{"compound": "GaMo4S8", "space_group": "F-43m", "method": "r²SCAN", "formation energy [eV/atom]": -0.93}
{"compound": "Na2Ti3O7", "space_group": "P21/m, #11", "system": "single point on the r2SCAN geometry", "method": "HSE06 with spin-orbit coupling", "computed least direct gap [eV]": 4.85, "experiment": "optical gap = 3.7 eV (pristine, undoped, UV-vis diffuse reflectance)"}